{"compound": "B11 AuTi", "space_group": "P4/nmm", "system": "Co-for-Ti substitution, 1-in-16 replacement", "method": "HSE12", "degree of spin polarisation around EF [%]": 0.57, "total spin magnetic moment of the cell [Bohr magnetons]": 2.978, "maximum local spin moment [Bohr magnetons]": 2.186}
{"compound": "NiHf₂P", "space_group": "P1̄", "system": "Se-for-P substitution, 1-in-8 replacement", "method": "GGA-PBEsol", "density of states N(E) averaged over approximately EF ± 0.4 eV [states/eV per atom]": 0.634}
{"compound": "Co2Cu3Al2", "space_group": "R3m", "method": "r2SCAN+rVV10", "density of states N(E) averaged over approximately EF ± 0.2 eV [states/eV per atom]": 0.501, "degree of spin polarisation around EF [%]": -38.01, "maximum local spin moment [Bohr magnetons]": 2.002}
{"compound": "Ca3Mg4", "space_group": "I4/mmm", "system": "(101) surface, 11.1 Å film", "method": "WC", "remark": "doubtful: it includes the strain energy of another functional's geometry", "surface energy per unit area [J m-2]": 0.85}
{"compound": "InSrBa₂", "space_group": "P4mm", "system": "Ca-for-Ba substitution (12-fold site), 1-in-16 replacement", "method": "GGA-PBEsol", "density of states N(E) averaged over approximately EF ± 0.4 eV [states/eV per atom]": 1.175}
{"compound": "Fe4Co8In3Ga", "space_group": "Pm-3m", "method": "PET-OMat-S (machine-learned potential)", "bulk modulus B0 [GPa]": 164}
{"compound": "Ta3CSe3", "space_group": "R-3", "system": "sheet, 2 layers", "method": "vdW-DF3-opt2", "density of states N(E) averaged over approximately EF ± 0.2 eV [states/eV per atom]": 0.390}
{"compound": "MoWO₆", "space_group": "Pm", "method": "GGA-PBEsol", "hole effective mass (harmonic mean over directions) [m0]": 1.692}